{"compound": "Ag2ZrWS6 (silver zirconium tungsten sulfide)", "space_group": "R3", "method": "GGA-PBE", "ρ [g/cc]": 5.437, "average nearest-neighbor distance [Å]": 2.391, "a [Å]": 6.465, "c-axis length [Å]": 17.29, "mean Zr-site bond distance (CN = 6) [Å]": 2.604}
{"compound": "intermetallic Ru3Rh", "space_group": "R-3m", "method": "LDA", "DOS within ~0.2 eV of EF [states/eV per atom]": 1.086, "Fermi-surface average of vF [10⁵ m/s]": 5.513}
{"compound": "rutile-type vanadium(II) fluoride", "system": "(001) in-plane biaxial strain of +0.5%", "method": "WC+U", "theoretical E_gap [eV]": 1.69}
{"compound": "AlB2N3", "space_group": "P63/mmc", "system": "at 6 GPa", "method": "PBE+D3(BJ)", "lowest zone-center optical phonon frequency (negative if imaginary) [1/cm]": -358.2}
{"compound": "Cu2PF", "space_group": "P-4m2", "method": "r2SCAN+D3(BJ)", "DOS within ~0.2 eV of EF [states/eV per atom]": 0.261, "Fermi-surface average of vF [10⁵ m/s]": 6.155}
{"compound": "SnSb2Se2Te2", "system": "sheet, uniaxial ε = +3.2% along the shortest lattice translation", "method": "r²SCAN", "remark": "doubtful", "electron affinity (EA) [eV]": 4.52}
{"compound": "mercury telluride (HgTe)", "space_group": "P3221", "measured": "HgTe (F-43m): shear modulus 14.6 GPa (290 K, Hill average from single-crystal stiffnesses), Young's modulus 39.4 GPa (290 K, Hill average from single-crystal stiffnesses)", "method": "MACE-MPA-0+D3(BJ) (machine-learned potential)", "shear modulus (VRH average) [GPa]": 13.90, "E_Hill [GPa]": 36.35, "stiffness matrix element C11 [GPa]": 46.74, "stiffness matrix element C12 [GPa]": 15.95, "stiffness matrix element C13 [GPa]": 27.48, "stiffness matrix element C33 [GPa]": 54.16}
{"compound": "PbAu2O4", "space_group": "I41/a", "method": "GGA-PBEsol", "remark": "doubtful: the gap is so narrow that the bands may be inverted", "hole eff. mass (directional harmonic avg.) [m_e]": 2.170}